DFT results

compound, space group, case, method, remark, work function φ [eV]
(100) CrFrK2O4 surface, "I-42m, No. 121", 9.6 Å slab, GGA-PBEsol, doubtful: the cell isn't fully relaxed, 2.41
Ag2CuIn4, C2/m, "(110) surface, 8.1 Å film", BEEF-vdW, -, 4.18
MoReS4, "Pmmn, No. 59", "2D slab, 1 monolayer", rev-vdW-DF2, -, 4.75
(100) Ir4Ni surface, "I4/m, No. 87", 11.9 Å slab, HSE, -, 5.02